Simulation summary

the RPA on parting layers (on PBEsol's orbitals, with r2SCAN+D4's spacing and relaxation) predicts that molybdenite (molybdenum(IV) sulfide) (space group No. 194) has a RPA exfoliation energy of 21.5 meV/Å².

the RPA on parting layers (on PBEsol's orbitals, with r2SCAN+D4's spacing and relaxation) gives hexagonal GST124 a RPA exfoliation energy of 17.8 meV/Å².

the RPA on parting layers (on PBEsol's orbitals, with r2SCAN+rVV10's spacing and relaxation) predicts that Mg3Si2O5(OH)4 (space group P31m) has a RPA exfoliation energy of 27.1 meV/Å².

the RPA on parting layers (on PBEsol's orbitals, with r2SCAN+rVV10's spacing and relaxation) gives MgGa2H8 (space group P-3m1) a RPA exfoliation energy of 11.2 meV/Å².

the RPA on parting layers (on PBEsol's orbitals, with r2SCAN+rVV10's spacing and relaxation) predicts that SnP2S6 (space group No. 146) has a RPA exfoliation energy of 14.7 meV/Å².

the RPA on parting layers (on PBEsol's orbitals, with r2SCAN+rVV10's spacing and relaxation) gives β-hafnium nitride bromide a RPA exfoliation energy of 12.9 meV/Å².

the RPA on parting layers (on PBEsol's orbitals, with r2SCAN+rVV10's spacing and relaxation) predicts that ZnRe2O8 (zinc perrhenate) (space group No. 164) has a RPA exfoliation energy of 20.7 meV/Å².

the RPA on parting layers (on PBEsol's orbitals, with r2SCAN+D4's spacing and relaxation) predicts that GaGeTe (gallium germanium telluride) (space group No. 166) has a RPA exfoliation energy of 14.4 meV/Å².

the RPA on parting layers (on PBEsol's orbitals, with r2SCAN+rVV10's spacing and relaxation) gives Mg2P2Se6 (space group No. 148) a RPA exfoliation energy of 13.5 meV/Å².

the RPA on parting layers (on PBEsol's orbitals, with r2SCAN+rVV10's spacing and relaxation) gives Li2PoBr6 (space group No. 162) a RPA exfoliation energy of 10.2 meV/Å².

the RPA on parting layers (on PBEsol's orbitals, with r2SCAN+D4's spacing and relaxation) gives AlHS (space group No. 58) a RPA exfoliation energy of 10.1 meV/Å².

the RPA on parting layers (on PBEsol's orbitals, with r2SCAN+rVV10's spacing and relaxation) gives MgSHI (space group No. 186) a RPA exfoliation energy of 17.1 meV/Å².

the RPA on parting layers (on PBEsol's orbitals, with r2SCAN+rVV10's spacing and relaxation) gives β-tin(II) sulfide (space group No. 63) a RPA exfoliation energy of 28.9 meV/Å².

the RPA on parting layers (on PBEsol's orbitals, with r2SCAN+D4's spacing and relaxation) gives Hg2SiO4 (space group No. 70) a RPA exfoliation energy of 45.0 meV/Å².

the RPA on parting layers (on PBEsol's orbitals, with r2SCAN+rVV10's spacing and relaxation) gives HfZnCl6 (space group No. 163) a RPA exfoliation energy of 10.0 meV/Å².

the RPA on parting layers (on PBEsol's orbitals, with r2SCAN's spacing and relaxation) predicts that LiSO3F (lithium fluorosulfonate) (space group No. 12) has a RPA exfoliation energy of 8.0 meV/Å².

the RPA on parting layers (on PBEsol's orbitals, with r2SCAN+rVV10's spacing and relaxation) predicts that Mg5O4(OH)2 (space group P-3m1) has a RPA exfoliation energy of 23.1 meV/Å².

the RPA on parting layers (on PBEsol's orbitals, with r2SCAN+rVV10's spacing and relaxation) gives Bi3SeBr7 (space group P3m1) a RPA exfoliation energy of 10.3 meV/Å².

the RPA on parting layers (on PBEsol's orbitals, with r2SCAN+D4's spacing and relaxation) gives Bi2GeTe4 (space group No. 166) a RPA exfoliation energy of 16.0 meV/Å².

the RPA on parting layers (on PBEsol's orbitals, with r2SCAN+rVV10's spacing and relaxation) predicts that SnBi2Te4 (space group No. 166) has a RPA exfoliation energy of 16.5 meV/Å².

the RPA on parting layers (on PBEsol's orbitals, with r2SCAN+D4's spacing and relaxation) predicts that Li2TeCl6 (space group No. 162) has a RPA exfoliation energy of 9.6 meV/Å².

the RPA on parting layers (on PBEsol's orbitals, with r2SCAN+D4's spacing and relaxation) predicts that CdI2-type zirconium diselenide has a RPA exfoliation energy of 18.0 meV/Å².

the RPA on parting layers (on PBEsol's orbitals, with r2SCAN+rVV10's spacing and relaxation) predicts that CdI2-type hafnium diselenide has a RPA exfoliation energy of 17.5 meV/Å².

the RPA on parting layers (on PBEsol's orbitals, with r2SCAN+rVV10's spacing and relaxation) gives ScSbS3 (space group No. 11) a RPA exfoliation energy of 15.5 meV/Å².

the RPA on parting layers (on PBEsol's orbitals, with r2SCAN+D4's spacing and relaxation) predicts that Al2Si2O9H4 (space group No. 9) has a RPA exfoliation energy of 25.3 meV/Å².

the RPA on parting layers (on PBEsol's orbitals, with r2SCAN+rVV10's spacing and relaxation) predicts that AsPO4 (space group No. 62) has a RPA exfoliation energy of 48.8 meV/Å².

the RPA on parting layers (on PBEsol's orbitals, with r2SCAN+rVV10's spacing and relaxation) predicts that Sn2CaO3 (space group No. 62) has a RPA exfoliation energy of 19.0 meV/Å².

the RPA on parting layers (on PBEsol's orbitals, with r2SCAN+D4's spacing and relaxation) predicts that AgP3Se6 (space group No. 5) has a RPA exfoliation energy of 16.5 meV/Å².

the RPA on parting layers (on PBEsol's orbitals, with r2SCAN+rVV10's spacing and relaxation) predicts that NaSn(HPO4)F (space group Pnma) has a RPA exfoliation energy of 26.2 meV/Å².

the RPA on parting layers (on PBEsol's orbitals, with r2SCAN+rVV10's spacing and relaxation) gives Tl2GeTeO6 (space group No. 146) a RPA exfoliation energy of 8.2 meV/Å².

the RPA on parting layers (on PBEsol's orbitals, with r2SCAN+rVV10's spacing and relaxation) gives TaGaO3 (space group No. 148) a RPA exfoliation energy of 12.2 meV/Å².

the RPA on parting layers (on PBEsol's orbitals, with r2SCAN+rVV10's spacing and relaxation) predicts that PbO (space group Cmcm) has a RPA exfoliation energy of 20.6 meV/Å².